Simulation summary

* LiNa2CuSe2 in P-6m2, Cl substituting for Se (next to 3 Li), 12.5% Cl: HSE06 hybrid DFT calculated widest gap near the Fermi level 0.959 eV, calculated gap between filled and empty levels 0.000 eV